CaLa2As2 in P4/mbm, (100) surface, 4.0 Å film by r2SCAN+D3(BJ) -> E_surf 1.40 J m-2
Au2CuSn3 in C2/m, (100) surface, 13.0 Å film by HSE06 -> density of states N(E) averaged over approximately EF ± 0.2 eV 0.312 states/eV per atom
InAl2P2Sb in No. 156 by r²SCAN -> cell volume per atom 24.8 A^3/atom
Ta6Al7 intermetallic, (10-11) thin film, thickness ≈ 13 Å, Ga substituted for the outermost Al by HISS -> WF 3.99 eV
Sc3SnO in P4/mbm, (100) surface, 12.3 Å film by MGGAC -> density of states N(E) averaged over approximately EF ± 0.2 eV 0.766 states/eV per atom
iridium tin selenide IrSnSe in No. 14, arsenic dopant on a tin site, sublattice concentration 1/12 by r²SCAN -> energy of substitution 0.62 eV
RuZnCd5 intermetallic in No. 71 by r²SCAN -> Cd–neighbour distance averaged over the 10 closest atoms 2.902 Å
tantalum molybdenum chromium nitride Ta2MoCrN4 in No. 187, (11-20)-oriented surface, 5.7-Å-thick slab by HSE12s (remark: doubtful: the result may have an error that comes from the set-up or the analysis) -> highest spin moment of any atom 3.075 μB
BaCa4Zn intermetallic in No. 123 by PBEsol -> density of states N(E) averaged over approximately EF ± 0.2 eV 1.271 states/eV per atom, G_VRH 10.78 GPa, E_VRH 27.11 GPa, c11 38.31 GPa, c12 4.83 GPa, c13 13.76 GPa
Pt5Ni intermetallic in No. 189, (10-10)-oriented surface, 8.1-Å-thick slab by HISS (remark: doubtful: it includes the strain energy of another functional's geometry) -> E_surf 1.87 J m-2
TaGaOCl4 in No. 5, freestanding sheet, N = 3 layers by r2SCAN+rVV10 -> E_vac − E_VBM 7.16 eV
tantalum aluminum silicide Ta4AlSi in No. 97, (100)-oriented surface, 12.4-Å-thick slab by r²SCAN -> WF 3.78 eV
AuCuSn2 intermetallic in No. 148, (11-20)-oriented surface, 7.3-Å-thick slab by r²SCAN -> E_surf 0.75 J m-2
magnesium hafnium antimonide MgHfSb in No. 129, (001)-oriented surface, 14.7-Å-thick slab by PBEsol+SOC (remark: doubtful: it includes the strain energy of another functional's geometry) -> E_surf 0.64 J m-2
calcium iridium aluminum silicide Ca3IrAl3Si2, (10-10) thin film, thickness: approx. 12 Å, indexing: ordered cell, substitution: Ba for outermost Ca by r²SCAN -> WF 2.09 eV
WAl3 intermetallic in No. 12, zirconium dopant on a tungsten site (11-fold site), x_Zr = 25% by optB88-vdW -> density of states N(E) averaged over approximately EF ± 0.4 eV 0.356 states/eV per atom
TaNb2Mo13 intermetallic in No. 123 by MACE-MPA-0 (machine-learned potential) -> cell volume per atom 16.1 A^3/atom
ordered Mg0.5Zn0.5Se in No. 31, (100)-oriented surface, 10.2-Å-thick slab by r²SCAN -> E_surf 0.48 J m-2
Sr3CaPt2Cu2Al8 in Cm by r2SCAN+SOC (remark: doubtful: it includes the strain energy of another functional's geometry) -> excess enthalpy over a mechanical mixture of Amm2 Sr2PtCuAl4 and Amm2 Ca2PtCuAl4 6.625 meV per atom
Nb8Mn3Fe5 in Pm-3m by mBEEF -> net magnetization 0.37 μB per atom
ZnSiO3 in Pnc2, (010) surface, 10.8 Å film by HSE06 -> theoretical minimum vertical band gap 4.632 eV
Sr2Ca6IrPd intermetallic in No. 225, neutral native palladium interstitial, simulation box of 30 atoms by OFR2 -> density of states N(E) averaged over approximately EF ± 0.4 eV 0.688 states/eV per atom
yttrium molybdenum antimonide Y6MoSb2 in No. 189 by r²SCAN -> theoretical band-gap energy 0.00 eV
iron aluminum germanide FeAlGe in No. 131, gallium dopant on an aluminum site, x_Ga = 25% by r2SCAN+rVV10 -> density of states N(E) averaged over approximately EF ± 0.4 eV 0.592 states/eV per atom
zirconium chromium aluminum carbide ZrCrAlC in No. 187 by BLYP (remark: doubtful: it includes the strain energy of another functional's geometry) -> E_form -0.34 eV atom⁻¹
yttrium nickel phosphide YNiP in No. 194, neutral yttrium on the nickel site, simulation box of 36 atoms by HSE06 (remark: doubtful: the average over energy may be far from the value at the Fermi level itself, and can even change the other way) -> density of states N(E) averaged over approximately EF ± 0.4 eV 0.353 states/eV per atom
chalcopyrite copper gallium telluride, lithium dopant on a copper site, sublattice concentration 1/8 by PET-MAD-S 1.6 (machine-learned potential) -> energy of substitution -1.55 eV
MnFeNi6 intermetallic in No. 123 by SevenNet-l3i5 (machine-learned potential) -> E_form -0.09 eV atom⁻¹
tantalum niobium nitride TaNb2N3 in No. 164, zirconium dopant on a niobium site (site 1 of 2), sublattice concentration 1/16 by r2SCAN+SOC -> density of states N(E) averaged over approximately EF ± 0.4 eV 0.208 states/eV per atom
Mg2TiGa intermetallic in No. 123, neutral xenon interstitial, 32-atom simulation cell, with respect to the elemental phases by PET-OMat-S (machine-learned potential) -> formation energy E_f 7.51 eV
NiPdAuZn intermetallic in No. 47 by WC -> density of states N(E) averaged over approximately EF ± 0.4 eV 0.934 states/eV per atom, degree of spin polarisation around EF -31.91 %, highest spin moment of any atom 0.340 μB
ordered Cs0.75Rb0.25GdSe2 in No. 166 by PET-OMat-S (machine-learned potential) -> E_form -1.74 eV atom⁻¹